formula & case & theory & remark & (0/−1) CTL above the VBM [eV] & (0/−1) CTL below the CBM [eV] \\
\hline
gallium nitride & Ge_{Ga}-V_{Ga} complex, spin-polarized, total moment 2 μB at charge state 0 and 1 μB at charge state -1 & HISS & this method missed its lab check & 1.89 & 2.17 \\